Pt$_2$Ti$_2$S$_6$TeSe (#1) by HSE06+D3(BJ) (remark: doubtful: it includes the strain energy of another functional's geometry) → mixing enthalpy with respect to Cm TiPtS$_3$Se and Cm TiPtS$_3$Te 0.255 meV/atom